[RS-DDH] InTaO₄ (indium orthotantalate) (Cmmm, orthorhombic): calculated bandgap energy = 4.58 eV
[GW (G₀W₀@PBE)] AsCaFZn (P4/nmm, tetragonal): calculated bandgap energy = 1.87 eV
[DFT-HSE06] CdHg₅S₂Se₄ (P1, triclinic): calculated bandgap energy = 0.27 eV
[MS0] C₃Si₂Ti (P3m1, trigonal), pressure: 5 GPa: calculated bandgap energy = 1.52 eV